Q: What does HSE06 give for Sm3MnGaS7 (P63) (remark: 4f levels left out)?
A: The theoretical band gap is 2.81 eV.

Task: estimate the r²SCAN result for tetragonal SrYAu2 (P4/mmm).
Answer: shortest Y–Au bond length 3.04 angstrom and shortest Sr–Au bond length 3.39 angstrom